Task: estimate the r²SCAN+rVV10 result for ScCeBa₃S₆ in R-3c, no. 167.
Answer: nearest neighbours (Sc–S) 2.60 Å, nearest neighbours (Ce–S) 2.85 Å and nearest neighbours (Ba–S) 3.17 Å

Task: estimate the r²SCAN+U+rVV10 result for InMnCs₂Cl₆ in R-3m, no. 166.
Answer: nearest neighbours (Mn–Cl) 2.40 Å, nearest neighbours (In–Cl) 2.55 Å and nearest neighbours (Cs–Cl) 3.53 Å

Q: What does DFT (r2SCAN) give for Si (elemental silicon) in Pbam, no. 55?
A: The nearest neighbours (Si–Si) is 2.32 Å.

Task: estimate the DFT (r2SCAN) result for LiNaGe₄O₉ in Pca2₁, no. 29.
Answer: nearest neighbours (Ge–O) 1.73 Å, nearest neighbours (Li–O) 1.89 Å and nearest neighbours (Na–O) 2.31 Å